* Mo2S2SeTe, 2D sheet: GW (G0W0 from r2SCAN) absorptance of the freestanding film at 589 nm 0.541 %, absorptance of the freestanding film at 193 nm 15.88 %